* monoclinic Sb2O5 [C2/c, no. 15]: r²SCAN field gradient Vzz (Sb) -6.97 ×10²¹ V/m², field gradient's asymmetry (Sb) 0.83, quadrupole coupling size (Sb) 91.5 MHz, highest NQR line (Sb) 24.9 MHz
* tetragonal Fr2TlBr4 [I4/mmm, no. 139]: r2SCAN+rVV10 plasma frequency 2.18 eV, rms Fermi velocity 7.81 ×10⁵ m/s, resistivity times mean free path 80.3 ×10⁻¹⁶ Ω m², lowest plasma frequency 0.10 eV, highest plasma frequency 2.67 eV, resistivity times mean free path along best axis 53.6 ×10⁻¹⁶ Ω m²
* monoclinic KLiSrBr4 [P21/m, no. 11]: r2SCAN+rVV10 field gradient Vzz (K) -0.85 ×10²¹ V/m², field gradient's asymmetry (K) 0.79, quadrupole coupling size (K) 1.24 MHz, highest NQR line (K) 0.679 MHz, field gradient Vzz (Li) -0.037 ×10²¹ V/m², field gradient's asymmetry (Li) 0.26
* La4Zn3Si5 [P-6m2]: r²SCAN (remark: metallic, and in good metals electrons carry most of the heat) bulk over shear modulus 1.40, longitudinal sound speed 5.37 km/s, transverse sound speed 3.25 km/s, mean sound speed 3.59 km/s, Debye temperature 380 K, minimum lattice thermal conductivity 0.83 W/(m K)
* rhombohedral Ba2Pd3In [R-3m, no. 166]: r²SCAN plasma frequency 3.37 eV, rms Fermi velocity 4.02 ×10⁵ m/s, resistivity times mean free path 18.8 ×10⁻¹⁶ Ω m², lowest plasma frequency 3.29 eV, highest plasma frequency 3.53 eV, resistivity times mean free path along best axis 14.6 ×10⁻¹⁶ Ω m²
* AgIn7 [Fm-3m]: r²SCAN absorption of a small sphere in water (400 to 700 nm) 3.8 μm²/μm³, absorption of a small sphere in water (700 to 1350 nm) 0.99 μm²/μm³
* orthorhombic Ba4GaSb [Pnma, no. 62]: HSE calculated band gap with spin-orbit coupling 0.00 eV
* Mn2Ga5 [P4/mbm]: r²SCAN shear modulus 60.4 GPa, Young's modulus 147 GPa, Poisson ratio 0.21, density 7.32 g/cm³, hydrostatic bulk modulus 85.4 GPa, universal anisotropy index 0.21
* rhombohedral Ba2NF [R-3m, no. 166]: HSE calculated least direct gap 1.91 eV, calculated band gap with spin-orbit coupling 1.90 eV
* monoclinic La4AgTe2Se [P2/m, no. 10]: r2SCAN+rVV10 mean Bader basin volume (Ag) 37.0 Å³, mean Bader basin volume (La) 24.7 Å³, mean Bader basin volume (Te) 41.7 Å³, mean Bader basin volume (Se) 34.0 Å³
* cubic NbMoCr4 [F-43m, no. 216]: r²SCAN field gradient Vzz (Nb) 0.00 ×10²¹ V/m², field gradient Vzz (Mo) 0.00 ×10²¹ V/m², field gradient Vzz (Cr) -2.10 ×10²¹ V/m², field gradient's asymmetry (Cr) 0.00, quadrupole coupling size (Cr) 7.60 MHz, highest NQR line (Cr) 3.80 MHz
* triclinic C18H21O6P [P1, no. 1]: r2SCAN+rVV10 mean Bader charge (C) 0.16 e, mean Bader charge (H) 0.06 e, mean Bader charge (P) 3.58 e, mean Bader charge (O) -1.29 e